First-principles data

orthorhombic NaSr₂SbO (space group Cmcm) / r²SCAN / mean mass of the heavier carrier 0.61 mₑ
Na3SbO3 (space group I-43m) / r²SCAN / mean mass of the heavier carrier 6.62 mₑ / ratio of the heavier carrier's mean mass to the lighter one's 1.07